First-principles data

With r2SCAN, we obtain for CuHf$_6$Zn$_5$ [Immm] a distance between the nearest hafnium and copper atoms of 2.81 Å and a distance between the nearest hafnium and zinc atoms of 2.82 Å.